Simulation summary

Calculations on an O atom (bonded to 3 Ga; 3.87 Å from the defect) at an O vacancy (charge 0; the missing O was bonded to 1 In and 2 Ga; nearest metals In at 1.6 Å, Ga at 1.7 Å, Ga at 2.4 Å, Ga at 3.2 Å and Ga at 3.7 Å) in amorphous In-Ga oxide (In:Ga = 1:2) with LAK on r2SCAN geometries (remark: such values missed their lab check; a learned potential made the glass) yield a ¹⁷O quadrupolar coupling constant C_Q of 6.24 MHz. Calculations on gaseous Cu(acac)(NCMe) (name: (acetonitrile)(acetylacetonato)copper) with ωB97M-V//ωB97X-D3(BJ) yield a proportion of N 2p character in the extra electron's orbital at the rearranged anion geometry of 50 %, a proportion of C 2p character in the extra electron's orbital at the rearranged anion geometry of 17 %, a proportion of Cu 4s character in the extra electron's orbital at the rearranged anion geometry of 15 %, a proportion of C 2s character in the extra electron's orbital at the rearranged anion geometry of 6 %, an excess-electron orbital weight outside the occupied shells of the isolated atoms (rearranged anion) of 4 % and a root-mean-square radius of the orbital occupied by the excess electron in the rearranged anion of 1.8 angstrom. Calculations on an MFM capacitor at V = 0 (film: Pca21 HfO₂ (001), both electrodes: Mo (110)) (8 cation planes thick, bcc Mo strained to fit the film, abrupt single-domain model, polarization counted from cubic fluorite, with 1/2 O added and 1/2 H added for each outermost cation at its top interface, polarized toward the top interface) with r2SCAN+rVV10 (remark: not checked against measurements; includes any change in the interface's reconstruction) yield an uncorrected OH incorporation energy at the interface, relative to the stoichiometric interface and to O₂ and H₂ at 0 K of -4.80 eV per OH added. Calculations on a free-standing 1.75 nm thick (100) film of CoSi (P213) (32 atomic layers, both faces Co/Si-terminated and cut 0.87 Å above the next Co/Si layer, with 5.2 N atoms/nm² adsorbed in an ordered layer on the top face, 300 K, current along the more conductive in-plane <100> axis) with RPBE on rescaled r2SCAN geometries (remark: not checked against measurements; functionals differ widely on its moments) yield a ballistic-limit G/W (chemical potential shift Δμ = -0.2 eV) of 5.11 G₀/nm, a ballistic-limit G/W (chemical potential shift Δμ = -0.1 eV) of 4.24 G₀/nm, a ballistic-limit G/W (chemical potential shift Δμ = +0.1 eV) of 3.82 G₀/nm and a ballistic-limit G/W (chemical potential shift Δμ = +0.2 eV) of 4.21 G₀/nm.